DFT results

We ran DFT-r2SCAN on MnNi5 (C2/m) and found that its magnetic moment is 1.18 μB/atom.
When Mg6SiO8 (Fm-3m) is calculated with r2SCANh, the magnetic moment is 0.00 μB/atom.
We ran DFT-r2SCAN on FeNa3O3 (P2_1/c) and found that its magnetic moment is 0.00 μB/atom.
We ran DFT-r2SCAN on TbLa6Te8 (Fm-3m) (remark: 4f moments left out) and found that its magnetic moment is 0.00 μB/atom.
We ran DFT-r2SCAN on Ir7Fe5 (Cmmm) and found that its magnetic moment is 0.18 μB/atom.
When Ta2Ba5O10 (Cmc2_1) is calculated with r2SCANh, the magnetic moment is 0.00 μB/atom.
We ran DFT-r2SCAN on Co8TaTi3 (R3m) and found that its magnetic moment is 0.72 μB/atom.
When P4S3 (Pnma) is calculated with r2SCAN+D4, the magnetic moment is 0.00 μB/atom.
We ran DFT-r2SCAN on MgAg5 (P-62m) and found that its magnetic moment is 0.00 μB/atom.
When LaCo2Ge2 (I4/mmm) is calculated with DFT-r2SCAN, the magnetic moment is 0.00 μB/atom.
When cubic SrTiO3 (Pm-3m) is calculated with r2SCAN+rVV10, the magnetic moment is 0.00 μB/atom.
When Co5Fe3 (Cmmm) is calculated with DFT-r2SCAN, the magnetic moment is 2.28 μB/atom.
We ran DFT-r2SCAN on Ra2Ge (Fm-3m) and found that its magnetic moment is 0.00 μB/atom.
When BaTe3O7 (P2_1/c) is calculated with DFT-HSE06, the magnetic moment is 0.00 μB/atom.
When Cu2SiTe3 (Cmc2_1) is calculated with r2SCAN+rVV10, the magnetic moment is 0.00 μB/atom.
We ran vdW-DF-cx on Zn6Rh (C2/c) and found that its magnetic moment is 0.00 μB/atom.
When IrMg2CuO6 (P2_1/c) is calculated with DFT-r2SCAN, the magnetic moment is 0.00 μB/atom.
When ZrY2N2 (Immm) is calculated with DFT-r2SCAN, the magnetic moment is 0.00 μB/atom.
We ran DFT-r2SCAN on Pd6HfSc (P6_3/mmc) and found that its magnetic moment is 0.00 μB/atom.
When LiBC4N4 (P-43m) is calculated with DFT-HSE06, the magnetic moment is 0.00 μB/atom.
We ran DFT-r2SCAN on Nb4Cu2O11 (Cc) and found that its magnetic moment is 0.00 μB/atom.
We ran r2SCAN+U on MgScTi(PO4)3 (R3c) and found that its magnetic moment is 0.00 μB/atom.
When MgBi2Se4 (R-3m) is calculated with r2SCAN+rVV10, the magnetic moment is 0.00 μB/atom.
We ran DFT-r2SCAN on Nd2CuO4-type PdLa2O4 and found that its magnetic moment is 0.00 μB/atom.